Pd6Te5S [R32]
functional: PET-OMAD-S (machine-learned potential)
aggregate shear-wave velocity V_S: 1.225 km/s
θ_D^el: 152.2 K

tetragonal MgTaN2 [I4_1/amd, tetragonal]
functional: r2SCAN+SOC
V/N: 10.2 Å³ per atom

2H-BaNiO3 [P6_3/mmc, hexagonal], nickel-site beryllium, 1 out of 6
functional: DFT (r2SCAN)
remark: doubtful: the result may have an error that comes from the set-up or the analysis
average distance from the dopant site to its 6 nearest neighbors: 1.867 angstrom

Nb2CSe2 [R-3m], sheet, 3 layers
functional: rVV10
remark: doubtful: the differences between the cells may be largely numerical noise or rounding
E_vac − E_F: 5.17 eV

rhombohedral CsSrBr3 [R3c, rhombohedral], (11-20) slab, 4.2 Å slab
functional: DFT (r2SCAN)
calculated band-gap energy: 4.66 eV

D019 WIr3 [P6_3/mmc, hexagonal], tungsten-site copper, 1 out of 6
functional: SG4
remark: doubtful: it includes the strain energy of another functional's geometry
energy of substitution: 1.62 eV

tetragonal Mn3Co2Pt3Ni4 [P4mm, tetragonal]
functional: PET-OMat-S (machine-learned potential)
C44: 119.7 GPa
Hill-averaged Poisson ratio: 0.244

rhombohedral Ca2PtSi [R3m, rhombohedral], platinum-site aluminum, 1 out of 7
functional: BEEF-vdW
average DOS within approximately ±0.4 eV of the Fermi level: 0.658 states/eV per atom

rhombohedral Cd2HgO3 [R-3m, rhombohedral], (10-10) slab, 5.9 Å slab
functional: DFT (r2SCAN)
avg. NN distance r_NN: 2.045 angstrom
slab thickness d between the centres of the outermost atoms: 9.069 angstrom
closest atom–atom distance: 1.956 angstrom

orthorhombic MgZn6Ga2 [Immm, orthorhombic], neutral vacant gallium site, 27-atom supercell
functional: hybrid DFT (HSE06)
average DOS within approximately ±0.4 eV of the Fermi level: 0.262 states/eV per atom

orthorhombic Li [Immm, orthorhombic], titanium on a lattice site, 1 out of 48
functional: DFT-PBEsol
average DOS within approximately ±0.4 eV of the Fermi level: 0.514 states/eV per atom
spin polarization near the Fermi level: 7.36 %
total spin moment per cell: 3.045 μ_B

tetragonal NiTa2O6 [P4_2/mnm, tetragonal]
functional: HLE16
magnetic moment: 0.22 Bohr magnetons per atom

monoclinic MgAs2P2 [P2_1/c, monoclinic]
functional: PET-OMat-S (machine-learned potential)
shear modulus (VRH average): 25.07 GPa
Hill Young's modulus E_H: 64.06 GPa
highest Gamma-point phonon wavenumber of the calculated cell: 414.8 cm⁻¹
E_mix (ref. MgP4 and MgAs4, both P21/c): 37.79 meV per atom
Hill-averaged Poisson ratio: 0.278
speed of sound (longitudinal, polycrystalline): 4.782 km/s

rhombohedral Ca2Ir3O8 [R-3m, rhombohedral], calcium-site sodium, 1 out of 4
functional: SG4
average DOS within approximately ±0.4 eV of the Fermi level: 0.609 states/eV per atom

CoCrAs2 [Pmn21], (100) surface, 3.5 Å film
functional: DFT (LDA)
remark: doubtful: it includes the strain energy of another functional's geometry
specific surface energy: 1.15 J/m^2

In2GaAs2Sb [I-4m2], Pb substituting for In, 1 in 10
functional: DFT (r2SCAN)
cell parameter a: 4.336 angstrom
unit-cell edge length c: 18.53 angstrom
average distance from the dopant site to its 4 nearest neighbors: 2.842 angstrom
change in average atomic volume: 1.480 %

Co4Pt3 [I4/mmm], (100) surface, 6.6 Å film
functional: DFT (r2SCAN)
magnetic moment: 1.33 Bohr magnetons per atom

tetragonal Ba2Ca2P2O [I4/mmm, tetragonal]
functional: optB88-vdW
shear modulus (VRH average): 35.70 GPa
Hill Young's modulus E_H: 87.53 GPa
C11: 115.0 GPa
C12: 32.26 GPa
C13: 22.87 GPa
C33: 96.09 GPa

Sn6B3O9Br2Cl [R3]
functional: LAK
electron effective mass: 0.83 m_0

hexagonal NbNiB [P-62m, hexagonal], nickel-site iron, 1 out of 9
functional: hybrid DFT (HSE06)
remark: doubtful: it includes the strain energy of another functional's geometry
energy of substitution: 0.28 eV

Zr4SnC2Se [P-6m2], (11-20) surface, 5.1 Å film
functional: DFT-PBEsol
average DOS within approximately ±0.2 eV of the Fermi level: 0.590 states/eV per atom

MnFe5Ni4 [P4mm], (110) surface, 5.2 Å film
functional: hybrid DFT (HSE06)
calculated band-gap energy: 0.00 eV

tetragonal TiCuAl6 [P4/mmm, tetragonal], neutral boron interstitial, 32-site supercell, all Δμ = 0 relative to the elemental phases
functional: DFT (r2SCAN)
formation energy E_f: 0.72 eV

tetragonal CaMg2Cu4 [I4/mmm, tetragonal], (100) slab, 6.6 Å slab
functional: SG4
E_vac − E_F: 3.98 eV